Computed values

niobium chromium silicide (NbCrSi) (space group No. 189)
functional: DFT (r2SCAN)
Fermi velocity: 2.17 10⁵ m/s

KF (potassium fluoride) (space group No. 225)
functional: DFT (r2SCAN)
density: 2.57 g/cm³
energy above competing phases: -549 meV/atom
cohesive energy: 3.79 eV/atom
lab value: density = 2.528 g/cm³, cohesive energy = 175.8 kcal/mol (experimental atomization energy per formula unit)

Sc2ZrIn (space group P4/mmm)
functional: DFT (r2SCAN)
largest atomic moment: 0.83 μB
magnetisation: 0.30 T
size of the spin polarisation at Fermi level: 12 %
lead of parallel spins over the best other order: 30.2 meV per magnetic atom

scandium phosphide (Sc3P) (space group No. 62)
functional: a learned potential, quasi-harmonic to first order, on a structure that the potential relaxed and DFT didn't
thermal expansion along c at 300 K by a learned potential: 7.7 10⁻⁶/K

ordered Hg0.5Cd0.5S (space group No. 72)
functional: r²SCAN+rVV10
remark: without LO-TO splitting
top optical phonon: 360 cm⁻¹

lutetium iridium hydride (LuIrH) (space group No. 123)
functional: r²SCAN+rVV10
spin polarisation of the current, negative for the minority spin: 0.0 %
root-mean-square Fermi velocity: 8.45 10⁵ m/s
lowest plasma frequency of any direction: 3.03 eV
resistivity times mean free path: 15.0 10⁻¹⁶ Ω m²
resistivity times mean free path, along the best axis: 6.9 10⁻¹⁶ Ω m²
resistivity times mean free path, along the worst axis: 36.9 10⁻¹⁶ Ω m²

SrIn2Ga2 (space group I4/mmm)
functional: anisotropic Eliashberg theory in PBEsol
superconducting temperature by anisotropic Eliashberg theory: 0.0 K

CdS (cadmium sulphide) (space group No. 156)
functional: derived from a calculation of effective masses (r²SCAN on HSE06+D3's structure, without spin-orbit coupling)
mean electron mass within the layers in r2SCAN: 0.16 mₑ

potassium copper selenide (KCu2Se2) (space group No. 139)
functional: r²SCAN+rVV10
width of the clear window above the lowest plasmon: 0.43 eV
width of the hyperbolic range of photon energy: 0.42 eV
chroma C*: 18
redness a*: -15
yellowness b*: 10
least plasma energy over polarisations: 1.24 eV

FeGeSe2 (space group No. 31)
functional: r²SCAN, averaged at 300 K
mean hole mass: 0.27 mₑ

yttrium palladium germanide (Y2PdGe3) (space group No. 191)
functional: DFT (r2SCAN)
volume: 20.6 Å³ per atom

Ca3MgPd2Cd4 (space group P4/mbm)
functional: DFT (PBEsol)
net moment: 0.00 μB per atom

Hf2Zr3Si3B (space group No. 193)
functional: DFT (r2SCAN)
net moment: 0.00 μB per atom

calcium indium bromide (CaInBr3) (space group No. 63)
functional: an optimally tuned hybrid (PBE-based, with a spin-orbit correction)
computed excess of the least direct gap over the band gap, by the optimally tuned hybrid: 0.28 eV

CaBC5 (space group No. 5)
functional: DFT (r2SCAN)
net moment: 0.00 μB per atom

bismuth platinum telluride (BiPtTe) (space group No. 198)
functional: linear response in PBEsol
electron-phonon coupling λ: 0.55